Calculated properties

With HSE06, we obtain for H12O21N6 (C2, #5) a calculated least direct gap of 5.25 eV.
With r2SCAN, we obtain for SnGe7 (P-43m, #215) an energy of formation of 0.04 eV per atom.
Calculations on the (011) surface of BaIrIn4 (Pmma) with r2SCAN yield a surface energy of 0.80 J/m².
With r2SCAN, we obtain for Sn2Zn2As3N (C2, #5) a volume of 21.7 Å³ per atom.
Calculations on GaInS3 (R3m, #160) with r²SCAN+rVV10 yield a barrier to sliding of 2.01 meV/Å².
Calculations on CaBaH4 (P21/m, #11) with HSE06 yield a calculated least direct gap of 4.00 eV and a calculated band gap with spin-orbit coupling of 3.14 eV.
With r2SCAN, we obtain for GaScSiO5 (Pnma, #62) a shear modulus of 64 GPa and a Young's modulus of 166 GPa.
Calculations on the (221) AuCu3-type Pd3Y surface with r2SCAN yield a surface energy of 1.64 J/m².